Computed values

| formula | space group | functional | remark | formation energy per atom [eV atom⁻¹] |
|---|---|---|---|---|
| HfZrS4 | Pc | TPSS | doubtful: it includes the strain energy of another functional's geometry | -1.5 |
| MoTiN2 | P-3m1 | DFT (LDA) | - | -1.6 |
| AlB7As8 | Fmm2 | r²SCAN+rVV10 | doubtful: it includes the strain energy of another functional's geometry | 0.4 |
| InAgSi2O6 | I-42m | DFT-PBE | - | -1.7 |
| Cs2AgInI6 | Fm-3m | r²SCAN+D3(BJ)+SOC | - | -1.3 |
| NbNF | Cmmm | DFT (LDA) | doubtful: it includes the strain energy of another functional's geometry | -1.8 |
| PbHg2S2Se | I-4m2 | rSCAN | doubtful: it includes the strain energy of another functional's geometry | -0.3 |
| Al6Cu5Rh | Pmmm | DFT-r2SCAN | - | -0.4 |